Calculated properties

- IrLiCs2F6 in Fm-3m: DFT-r2SCAN nearest-neighbour bond length d(Ir–F) 2.04 Å, nearest-neighbour bond length d(Li–F) 2.25 Å, nearest-neighbour bond length d(Cs–F) 3.03 Å
- Ga2In2HgCl6 in P-1: r2SCAN+rVV10 E_above_hull 47 meV atom⁻¹, E_coh 2.85 eV atom⁻¹, mass per unit volume 4.13 g/cc, formation energy E_f calculated with spin–orbit coupling (SOC) -1.022 eV atom⁻¹
- La3Ir2Zn4 in C2/m: DFT-r2SCAN density of states at the Fermi level with spin-orbit coupling 0.64 per eV per atom, E_coh with spin-orbit coupling 3.92 eV atom⁻¹
- TiMn2Sr3O9 in P-3m1: r2SCAN+U shear modulus 127 GPa, tensile modulus 310 GPa, negative ratio of transverse to axial strain 0.23, mass per unit volume 5.55 g/cc, incompressibility K 189 GPa, Ranganathan–Ostoja-Starzewski anisotropy index 0.01
- Tc2ScHgO8 in P-3m1: r2SCAN+rVV10 size of the spin moment per technetium atom with spin-orbit interaction included 0.16 μB, net spin moment with SOC 0.84 μB per formula unit
- RuFeZrHf in F-43m: DFT-r2SCAN shear modulus 76.6 GPa, tensile modulus 200 GPa, negative ratio of transverse to axial strain 0.31, mass per unit volume 10.7 g/cc, incompressibility K 171 GPa, Ranganathan–Ostoja-Starzewski anisotropy index 0.23
- Hf6InAl in P4/mmm: DFT-r2SCAN dip position in the reflection spectrum 700 nm, reflectivity at the bottom of the spectral dip 57 %
- Hg4AsI5 in Cmce: r2SCAN+rVV10 mean Bader effective charge Q_B of Hg 0.35 e, mean Bader effective charge Q_B of As 0.08 e, mean Bader effective charge Q_B of I -0.29 e
- IrCuO4 in Cmmm: DFT-r2SCAN C44 96.2 GPa, C55 80.1 GPa, C66 36.4 GPa
- La2Co5B4 in C2/m: DFT-r2SCAN magnetic moment at the La site -0.11 μB
- Ag3LiNa2Cl6 in C2/m: r2SCAN + spin-orbit coupling magnitude of the valence-band spin splitting 0.00 meV, valence-band spin-splitting strength α_v 0.00 eV Å, spin splitting Δ_CB 0.00 meV, CB spin-splitting coefficient α 0.00 eV Å
- half-Heusler MgNiSb in F-43m: DFT-r2SCAN 450 nm reflectance 33 %, 550 nm reflectance 10 %, 633 nm reflectance 43 %, 650 nm reflectance 44 %
- InPd4La2Sb3 in P-4m2: DFT-r2SCAN imaginary part of the interband dielectric function at 0.5 eV 59, imaginary part of the interband dielectric function at 0.75 eV 35, imaginary part of the interband dielectric function at 1 eV 20, imaginary part of the interband dielectric function at 1.25 eV 13, imaginary part of the interband dielectric function at 1.5 eV 15, imaginary part of the interband dielectric function at 2 eV 15
- Ga4Cu2NiSr in R-3m: DFT-r2SCAN bulk modulus B_0 79 GPa
- Al2Ba3N4 in Pnna: r2SCAN shifted to the HSE06 gap refractive index in the long-wavelength limit 2.37, clamped-ion dielectric permittivity ε(∞) 5.62, real refractive index (589 nm) 2.51, long-wavelength refractive-index anisotropy 0.046, birefringence at a wavelength of 589 nm 0.059, photon energy hν at the 1 per micron onset of direct absorption 3.01 eV
- Ni3Zr2 in Fdd2: DFT-r2SCAN plasma frequency 2.24 eV, rms band velocity at the Fermi level 2.16 ×10⁵ m/s, ρ_0 × λ 22.6 ×10⁻¹⁶ Ω m², min. plasma freq. 1.89 eV, ħω_p (max) 2.42 eV, ρ_0λ along the best axis 19.3 ×10⁻¹⁶ Ω m²